{"formula": "amorphous Ga-Zn oxide (Ga:Zn = 1:2)", "case": "O atom (bonded to 4 Zn; 2.83 Å from the defect) at an O vacancy holding one H (charge -1; as H on metal; the missing O was bonded to 1 Ga and 3 Zn; nearest metals Zn at 1.3 Å, Ga at 1.7 Å, Zn at 2.0 Å, Zn at 2.1 Å and Zn at 3.2 Å)", "xc": "LAK on r2SCAN geometries", "remark": "such values missed their lab check; a learned potential made the glass; it may ionize in a larger cell; metals trap two of the electrons, and in HSE06 such forms are almost never as stable as charge +1", "quadrupole coupling C_Q of ¹⁷O [MHz]": 3.02}
{"formula": "amorphous In-Ga-O with In:Ga = 1:2", "case": "O atom (bonded to 4 Ga at 1.87 to 2.22 Å), defect-free, quenched sample 7", "xc": "HSE06 on r2SCAN geometries", "remark": "such values missed their lab check; a learned potential made the glass", "quadrupole coupling C_Q of ¹⁷O [MHz]": 2.73}